DFT results

Formula  Functional  W-Br distance in the transition state (breaking bond) [Å]  Magnitude of the transition state's imaginary frequency (rigid slab) [cm-1]  Net Bader charge on the adsorbate in the transition state [e]  Zero-point correction to the forward barrier [eV]
the reaction W(CH3)Br* → W(CH3)* + Br* on W(110)  rev-vdW-DF2  3.31  56  -0.70  -0.01